{"formula": "Re2WMoTe8", "sg": "Pm, No. 6", "xc": "PBEsol", "remark": "doubtful: it includes the strain energy of another functional's geometry", "energy of mixing from W3MoTe8 and Re3MoTe8 in the Pm structure [meV/atom]": -8.449}